Calculated properties

We ran r²SCAN+rVV10 on Ga3Mg3Ni2Pd (P-6, No. 174) (remark: doubtful: it includes the strain energy of another functional's geometry) and found that its energy of mixing from MgPdGa and MgNiGa in the P-62m structure is -9.469 meV/atom.